{"formula": "Lu2Ge2O7", "sg": "P-1, No. 2", "xc": "r²SCAN", "NN Ge–O separation [Å]": 1.72, "NN Lu–O separation [Å]": 2.16}
{"formula": "Sr3Fe2TiO9", "sg": "P-3m1, No. 164", "xc": "r2SCAN+U", "N_4d(EF) of Sr in states/(eV·Sr atom)": 0.002, "N_3d(EF) of Fe in states/(eV·Fe atom)": 0.064, "N_3d(EF) of Ti in states/(eV·Ti atom)": 0.014, "N_2p(EF) of O in states/(eV·O atom)": 0.10}